DFT results

* Cd2Zn4SeS5 in P1, +1% axial strain in the [001] direction: PBEsol+D3 atomic volume 20.8 Å³ per atom
* SrCaMn4Ge4 in Cmmm: DFT (PBEsol) atomic volume 17.4 Å³ per atom
* GaAlAsSb in Pmm2, at p = 4.5 GPa: DFT (PBEsol) atomic volume 24.2 Å³ per atom
* Hg2Pb2SSeTe2 in Cmm2: PET-OMAD-S (machine-learned potential) atomic volume 35.2 Å³ per atom